Sc2BiSbTe6 in P1, Y substituting for Sc (site 2 of 2), 1 in 6 by DFT (LDA) (remark: doubtful: it includes the strain energy of another functional's geometry) -> substitution energy -0.4 eV
MgAg$_{2}$GeS$_{4}$ in I-4, (100)-oriented surface, 5.6 Å film by DFT-r2SCAN -> electron affinity 3.8 eV
germanium disulfide in Fdd2, Te replacing Ge (site 2 of 2), 1 in 12 by DFT-PBEsol -> computed widest gap near the Fermi level 2.067 eV, computed gap between filled and empty levels 2.067 eV [observed: undoped GeS2 (phase not stated): band gap = 3.4 eV]
AgSn2As3 in Cc by DFT-HSE06 -> computed gap between filled and empty levels 0.042 eV
Sc3ZrO in Cm, neutral Sc vacancy (site 2 of 4), 30-atom cell by r2SCAN+SOC -> density of states within about 0.4 eV of the Fermi level 0.987 states/eV per atom
Sc3NiPtCu3 in P-62c by OFR2 (remark: doubtful: it includes the strain energy of another functional's geometry) -> energy of mixing from Sc3Ni2Cu3 and Sc3Pt2Cu3 in the P-62m structure 11.07 meV/atom
Ag2Co6CuIrAl6 in I4mm by DFT-PBEsol -> magnetic moment 0.5 μB/atom
MgRhPdZn in F-43m, Cd replacing Mg, 1 in 8 by BEEF-vdW -> density of states within about 0.4 eV of the Fermi level 0.316 states/eV per atom
CrPdP, (10-10)-oriented slab, about 11 Å thick by DFT-HSE06 -> magnetic moment 1.1 μB/atom
RuCoNi$_{2}$ in R-3m, (10-10)-oriented surface, 4.4 Å film by DFT-r2SCAN -> density of states within about 0.2 eV of the Fermi level 1.301 states/eV per atom, spin polarisation near the Fermi level -39.11 %, largest spin moment on one atom 2.053 μB
MnAu$_{4}$Ag in P4/mmm, (101)-oriented surface, 12.5 Å film by DFT-PBEsol (remark: not the ground state) -> work function 4.8 eV
FeNi$_{6}$ in R-3, (11-20)-oriented surface, 9.8 Å film by r2SCAN+rVV10 -> magnetic moment 1.1 μB/atom
YNiGe$_{2}$ in Cmcm, (001)-oriented surface, 8.3 Å film by HSE03 (remark: doubtful: it includes the strain energy of another functional's geometry) -> surface energy 1.1 J/m2
Ba3CaTe4 in P2/c by rev-vdW-DF2 (remark: doubtful: it includes the strain energy of another functional's geometry) -> formation energy -1.8 eV/atom
PtIn$_{5}$ in I4/mcm, (100)-oriented surface, 10.5 Å film by HISS -> computed band gap 0.0 eV
Sc$_{2}$TiRu$_{3}$Si$_{3}$ in Amm2, (010)-oriented surface, 17.4 Å film by DFT-PBEsol -> density of states within about 0.2 eV of the Fermi level 0.537 states/eV per atom
CoSeBr in C2/m, two-dimensional crystal, 1 layer by DFT-HSE06 -> computed smallest direct gap 2.391 eV
ScPd4Au5 in P-1, (001) surface, 6.1 Å film by DFT-PBEsol -> density of states within about 0.2 eV of the Fermi level 0.343 states/eV per atom
Pt$_{2}$Bi$_{3}$Te in P-3, Br replacing Te, 1 in 6 by r2SCAN+SOC (remark: doubtful: it includes the strain energy of another functional's geometry) -> substitution energy 0.6 eV
Sc$_{6}$ZnAl$_{5}$ in Cmmm, (010)-oriented surface, 21.2 Å film by DFT-PBEsol -> computed band gap 0.0 eV
InSn in P-6m2 by optPBE-vdW -> density of states within about 0.2 eV of the Fermi level 0.490 states/eV per atom, mean Fermi velocity 12.32 10⁵ m/s
Hf$_{2}$VSnSe$_{8}$ in P2/m, two-dimensional crystal, 1 layer by GAM (remark: not the ground state) -> magnetic moment 0.1 μB/atom
Y$_{2}$ScRh$_{3}$ in P4/mmm, Mg replacing Sc, 1 in 4 by DFT-r2SCAN -> density of states within about 0.4 eV of the Fermi level 0.403 states/eV per atom
Sc$_{2}$FeIn in P4/mmm, (110)-oriented surface, 4.5 Å film by DFT-PBEsol -> density of states within about 0.2 eV of the Fermi level 0.934 states/eV per atom
MgV$_{2}$O$_{5}$ in Cmcm by DFT-HSE06 -> electron effective mass 2.30 m_e
Pd$_{2}$B in Pnnm, (010)-oriented surface, 10.2 Å film by DFT-PBEsol -> density of states within about 0.2 eV of the Fermi level 0.292 states/eV per atom
Ti$_{5}$Sn$_{3}$ in P6$_{3}$/mcm, As replacing Sn, 8.33% As by r2SCAN+SOC -> density of states within about 0.4 eV of the Fermi level 0.822 states/eV per atom
strontium hafnate in Cmcm, Rh replacing Sr (4-fold site), 1 in 8 by DFT-HSE06 -> computed widest gap near the Fermi level 3.011 eV, computed gap between filled and empty levels 3.011 eV, net spin moment of the cell 3 μB, largest spin moment on one atom 2.282 μB [observed: undoped SrHfO3 (cubic perovskite, Pm-3m): band gap = 6.1 eV]
TiVO4 in I41md, (110) surface, 11.4 Å film by HISS -> largest spin moment on one atom 1.548 μB
distrontium silicide in Pnma, (110)-oriented surface, 8.6 Å film by DFT-PBEsol -> ionization potential 2.5 eV
LaPTe in Pnma, (010)-oriented surface, 4.0 Å film by optPBE-vdW (remark: doubtful: it includes the strain energy of another functional's geometry) -> surface energy 0.7 J/m2
Ag2Cu7 in Immm, (110) surface, 8.4 Å film by r2SCAN+D4 -> density of states within about 0.2 eV of the Fermi level 0.277 states/eV per atom